Computed values

Calculations on the (F$_{O}$–Ti$_{Zr}$) defect complex in monoclinic zirconium oxide (P2$_{1}$/c) (charge -1, spin 1, on the O site with 3 Zr at a mean 2.09 Å, about C1 symmetry, nucleus: Ti with 6 O at 2.14 to 2.29 Å and 1 F at 2.20 Å, part of the defect and with the most spin) with PBEsol on HSE06 geometries (remark: not checked against measurements) yield a ⁴⁷Ti quadrupolar coupling constant of 18.5 MHz.

With r2SCAN on PBEsol geometries, we obtain for randomly placed interstitial O atoms in VSi2 (P6222) (3.2 per 100 lattice sites, begun with parallel moments) (remark: the interstitials may not be on their most stable site; this functional tends to overestimate metals' moments) an electronic density of states at the Fermi energy, N(E$_{F}$) of 0.48 states/(eV atom).

With ωB97M-V/C-PCM//B3LYP-D4, we obtain for the aqueous cleavage of the Ti-N bond of Ti(NH2)3-NHTi(NH2)3 (a cluster model of a nitrogen-rich nitride of Ti) by HF2⁻ (3 further explicit waters, etchant at 1 mol/L, an alternative to the lowest path found, a path on which the metal first binds the new group) (remark: this method missed its lab check; the metal has fewer neighbors than in many solids, so may react far more easily than its film; the metal may hold too few waters; ωB97M-V's barriers on metals are below measured ones; forms with a further bridge, which can be much lower, were left out) a free energy of activation ΔG$_{act}$ (25 °C, max. rise from reactants or any prior minimum) of 62.1 kJ mol⁻¹.

Calculations on the (Si$_{Hf}$–W$_{Hf}$) defect complex in monoclinic hafnium dioxide (charge +2, atom: Si with 4 O at 1.64 to 1.72 Å, part of the defect) with PBEsol ΔSCF on r2SCAN geometries (remark: such values missed their lab check; the frozen core may make Si's shifts 10 to 20% too large) yield a ΔE$_{B}$(Si 2p) relative to Si_Hf (q = 0) of 0.26 eV.

With r2SCAN+rVV10, we obtain for an isolated TiO$_{2}$(101) slab of 6 cation layers cleaved from bulk anatase (I41/amd) (2×1 cell, bare, doped with 2 Lu for Ti and 1 O vacancy per 39 Å² cell, dopants in the outermost cation layer) (remark: this method missed its lab check) an E$_{seg}$ of Lu from mid-film, negative = favorable of -0.230 eV per Lu.

With RPBE//rev-vdW-DF2, we obtain for the elementary step N(CH$_{3}$)$_{3}$* + * → CH$_{3}$N(CH$_{2}$)CH$_{3}$* + H* on NiAl(100) with Al termination a reaction barrier measured from the adsorbed reactant of 1.29 eV and a transition-state energy referenced to the vapour-phase reactant of 0.94 eV.

With r2SCAN+rVV10, we obtain for the etch step (*Ge)(*GeH)2Ge(OH) + HF(g) → (*Ge)(*GeH)GeF(OH) + *GeH2 (HF breaking the Ge-Ge chain bond) on H-Ge(110) surface with each top Ge atom singly terminated (1.36 nm² cell) (remark: this method missed its lab check on barriers) an E$_{a}$ (from the adsorbed state) of 2.11 eV, an energy of the transition state with respect to the infinitely separated reactants of 1.56 eV and a backward activation energy E$_{a}$,b of 1.13 eV.

With r2SCAN-D4//ωB97X-D3(BJ), we obtain for the gas-phase dissociative ionization e⁻ + PMe2(tBu) → PMe(tBu) + CH3⁺ + 2 e⁻ (remark: not checked against measurements) a minimum energy thermochemically required for the reaction at 0 K of 12.97 eV.